First-principles data

1. trigonal Li₂V₂Se₃S [No. 156]: DFT-PBEsol θ_D from the mean sound velocity 425.3 K
2. orthorhombic Au₂SnS₂Se [No. 36]: DFT-r2SCAN θ_D from the mean sound velocity 119.0 K
3. tetragonal Sc₂MoO₆ [No. 121]: WC θ_D from the mean sound velocity 519.2 K
4. orthorhombic Sr₂RhZn [No. 38]: SevenNet-l3i5 (machine-learned potential) θ_D from the mean sound velocity 182.6 K
5. InGaPSb [P3m1]: DFT-r2SCAN θ_D from the mean sound velocity 283.8 K
6. Li3MgPt4Zn4 [Cm]: DFT-PBEsol θ_D from the mean sound velocity 283.5 K
7. tetragonal TiRu₃ [No. 139]: DFT-PBEsol θ_D from the mean sound velocity 431.5 K
8. monoclinic ZrPt₃Ge₂Si₂ [No. 6]: DFT-PBEsol θ_D from the mean sound velocity 269.9 K
9. orthorhombic GeN [No. 58]: DFT-r2SCAN θ_D from the mean sound velocity 467.3 K
10. orthorhombic Sn₅Ge₂Si₃ [No. 44]: MACE-MPA-0 (machine-learned potential) θ_D from the mean sound velocity 210.4 K
11. Mo2RhCo [P4/mmm]: DFT-HSE06 θ_D from the mean sound velocity 542.2 K
12. monoclinic KLiPb₂S₃ [No. 8]: DFT-PBEsol θ_D from the mean sound velocity 136.2 K